MgHg2O3 (space group Cmc21, No. 36) / PBEsol+D3(BJ) / calculated band gap 0.00 eV
SrKSb (space group P63/mmc, No. 194), (11-20)-oriented surface, 11.5 Å film / r²SCAN / mean distance to the nearest neighbour 3.389 Å / distance between the film's outermost nuclei 8.924 Å / shortest distance between two atoms 3.219 Å
hafnia (space group P4/nbm, No. 125) / HSE / density 10.64 g/cm³ / mean distance to the nearest neighbour 2.069 Å / lattice constant a 5.096 Å / lattice constant c 5.058 Å / mean distance from Hf to its 4 nearest neighbours 2.120 Å [measured: HfO2 (phase not stated): density 10.2 g/cm³]
Ni2PdSc (space group P4/mmm, No. 123), Au-for-Pd substitution, 1 in 8 / EV93 (remark: doubtful: the average over energy may be far from the value at the Fermi level itself, and can even change the other way) / spin polarisation near the Fermi level -29.52 %
Zn2Au4YMg (space group R-3m, No. 166) / MACE-MPA-0 (machine-learned potential) / bulk modulus 72 GPa
Heusler ZrAu2In (space group Fm-3m), neutral Zr-on-In antisite, 32-atom cell, from the pure elements / GGA-PBEsol / formation energy 0.01 eV
gallium monoxide (space group P41212, No. 92), (0 0 1)-oriented surface, 11.2 Å film / WC / calculated band gap 0.00 eV
MnPbZn2O6 (space group R3, No. 146) / HLE16 / electron effective mass 1.33 m_e
Nb4Mn4Ni4AlGa3 (space group P-43m) / HSE / density of states within about 0.4 eV of the Fermi level 0.523 states/eV per atom
VNa3Br6 (space group C2, No. 5) / WC / calculated widest gap near the Fermi level 1.255 eV / calculated gap between filled and empty levels 0.000 eV
VTl3Se4 (space group I-43m, No. 217), Cl-for-Se substitution, 1 in 16 / r²SCAN / lattice constant a 7.832 Å / mean distance from the doped site to its nearest neighbour 2.262 Å / change in volume per atom 0.284 %
TaPd2Zn (space group P4/mmm) / mBEEF (remark: doubtful: it includes the strain energy of another functional's geometry) / formation energy -0.48 eV/atom
InPt2Pr2 (space group P4/mbm, No. 127) / PET-OMat-S (machine-learned potential) / formation energy -1.00 eV/atom
Sn2GaCuO6 (space group R3, No. 146) / DFT-LDA / density of states within about 0.4 eV of the Fermi level 0.656 states/eV per atom
BaAgAuF12 (space group Pmm2) / PET-MAD-S 1.6+D3(BJ) (machine-learned potential) (remark: doubtful: the cell and its end members may not have kept one structure) / energy of mixing from BaAu2F12 and BaAg2F12 in the P-4m2 structure -6.899 meV/atom
HfCoSi (space group Pnma), Sc substituting for Hf, 1 in 8 / r²SCAN / density of states within about 0.4 eV of the Fermi level 0.636 states/eV per atom
AlCo2Fe2 (space group R-3m, No. 166), (0001)-oriented surface, 12.4 Å film / MACE-MPA-0 (machine-learned potential) / surface energy 2.63 J/m2
indium antimonide, Mo-for-In substitution, 1 in 16 / r2SCAN0 (remark: doubtful: the k-mesh, or the interpolation on it, may be too coarse) / calculated widest gap near the Fermi level 0.707 eV / calculated gap between filled and empty levels 0.707 eV / net spin moment of the cell 3 μB / largest spin moment on one atom 2.014 μB [measured: undoped InSb (sphalerite, F-43m): band gap 0.17 eV (300 K, direct)]
Ag6Ba2As5 (space group I4/mmm, No. 139), neutral Ba vacancy, 26-atom cell, from the pure elements / r²SCAN / formation energy 3.82 eV
Ba4MgIn (space group P4/mmm) / GGA-PBEsol / shear modulus (Hill average) 9.63 GPa / Young's modulus (Hill average) 23.61 GPa / elastic constant C11 27.27 GPa / elastic constant C12 9.99 GPa / elastic constant C13 10.25 GPa / elastic constant C33 17.01 GPa
Y6MoO12 (space group R-3), P substituting for O (next to 4 Y), 1 in 36 / r2SCAN+D3(BJ)-ATM / net spin moment of the cell 1 μB / largest spin moment on one atom 0.582 μB
NbRbS3 (space group Cmc21, No. 36), (0 1 0)-oriented surface, 6.1 Å film / r²SCAN / calculated smallest direct gap 0.419 eV
FeScSi (space group P4/nmm, No. 129), Co-for-Fe substitution, 1 in 8 / GGA-PBEsol / density of states within about 0.4 eV of the Fermi level 0.837 states/eV per atom
GaAlAgPd6 (space group Fmm2, No. 42) / optB88-vdW / density of states within about 0.4 eV of the Fermi level 0.365 states/eV per atom
CoPtCu4 (space group P-3m1), (10-10) surface, 9.0 Å film / GGA-PBEsol / work function 4.89 eV
Ni5Mn (space group Cmmm, No. 65) / HSE (remark: doubtful: it includes the strain energy of another functional's geometry) / formation energy -0.18 eV/atom
chalcopyrite ZnGeP2 (space group I-42d), Rh substituting for Zn, 25% Rh / r²SCAN / lattice constant a 5.490 Å / lattice constant c 10.48 Å / mean distance from the doped site to its 4 nearest neighbours 2.262 Å / change in volume per atom -0.748 %
Bi4InBa (space group F-43m, No. 216), Mg-for-In substitution, 1 in 4 / GGA-PBEsol (remark: doubtful) / density of states within about 0.4 eV of the Fermi level 0.583 states/eV per atom
Mn3Ge (space group P63/mmc, No. 194), (10-11)-oriented surface, 15.0 Å film / PET-OMat-S (machine-learned potential) / surface energy 1.93 J/m2
Ga5CoEr (space group P4/mmm, No. 123) / HSE / density of states within about 0.4 eV of the Fermi level 0.510 states/eV per atom / spin polarisation near the Fermi level -56.70 % / largest spin moment on one atom 2.531 μB
Sc2CuSe (space group Cmcm) / PET-OMAD-S (machine-learned potential) / volume 18.5 Å³/atom
Al11Co (space group P-3m1, No. 164), neutral Al vacancy (site 4 of 6), 48-atom cell / MS0 (remark: doubtful: the cells may be in different spin or electronic states, so their differences needn't come from the stated change) / density of states within about 0.4 eV of the Fermi level 0.399 states/eV per atom / spin polarisation near the Fermi level -7.25 % / largest spin moment on one atom 1.337 μB